Ca1 Ga2 Zn2 (space group I4/mmm, No. 139); r2SCAN; volume per atom: 18.8 Å3/atom